{"formula": "Br₆HgPu", "sg": "C2/m", "xc": "r²SCAN+rVV10", "site-projected magnetic moment of Pu [Bohr magnetons]": 4.03}
{"formula": "Ag₂Cl₆CuK", "sg": "P1", "xc": "r²SCAN+U+rVV10", "site-projected magnetic moment of Cu [Bohr magnetons]": 0.58}
{"formula": "FeV₄", "sg": "C2/m", "xc": "r2SCAN", "site-projected magnetic moment of Fe [Bohr magnetons]": -1.69}
{"formula": "Ti6Mn5Ga", "sg": "Immm", "xc": "r2SCAN", "site-projected magnetic moment of Ga [Bohr magnetons]": -0.05}
{"formula": "Cr₂GaW", "sg": "P4/mmm", "xc": "r2SCAN", "site-projected magnetic moment of W [Bohr magnetons]": -0.71, "site-projected magnetic moment of Cr [Bohr magnetons]": 1.86, "site-projected magnetic moment of Ga [Bohr magnetons]": -0.08}
{"formula": "Fe₄Ti₃Zn", "sg": "P4/mmm", "xc": "r2SCAN", "site-projected magnetic moment of Zn [Bohr magnetons]": -0.08}
{"formula": "Zr6ZnBi", "sg": "Pm-3", "xc": "r2SCAN", "site-projected magnetic moment of Zr [Bohr magnetons]": 0.09}
{"formula": "MnNa₂Se₄U", "sg": "P2/m", "xc": "r2SCAN", "site-projected magnetic moment of Mn [Bohr magnetons]": 4.47, "site-projected magnetic moment of U [Bohr magnetons]": 2.06}
{"formula": "CrIr₆W", "sg": "P6̄m2", "xc": "r2SCAN", "site-projected magnetic moment of Cr [Bohr magnetons]": 2.29}
{"formula": "BrF₆Np₂", "sg": "C2/m", "xc": "r2SCAN", "site-projected magnetic moment of Np [Bohr magnetons]": 3.03, "site-projected magnetic moment of Br [Bohr magnetons]": -0.05}
{"formula": "Zr2FeCo", "sg": "P4/mmm", "xc": "r2SCAN", "site-projected magnetic moment of Zr [Bohr magnetons]": -0.39, "site-projected magnetic moment of Fe [Bohr magnetons]": 1.53, "site-projected magnetic moment of Co [Bohr magnetons]": 1.39}
{"formula": "Ca₈Ge₂Sn", "sg": "C2/m", "xc": "r2SCAN", "site-projected magnetic moment of Sn [Bohr magnetons]": -0.10}